C16H14K2N6O5 in C2, electrons / HSE06+SOC / Seebeck coefficient α for a doping density of 1e+18/cm³ at 600 K: -667 uV/K / Seebeck coefficient α for a doping density of 1e+19/cm³ at 600 K: -469 uV/K / Seebeck coefficient α for a doping density of 1e+20/cm³ at 600 K: -270 uV/K / Seebeck coefficient α for a doping density of 1e+21/cm³ at 600 K: -75 uV/K